When a (110) slab of Fe₂PtPd (#47) (4.4 Å film) is calculated with DFT (PBE), the net magnetic moment μ is 1.75 Bohr magnetons per atom. We ran DFT (PBEsol) on monoclinic Cr₅Te₈ (#12) and found that its formation energy is -0.14 eV atom⁻¹.